Task: estimate the r2SCAN+rVV10 with HSE06 band edges result for Hf₃Ge₂(110) deposited on LiI(110) (remark: this method failed a lab check: a barrier's change between two metals on one substrate).
Answer: n-SBH 1.95 eV and p-SBH 3.02 eV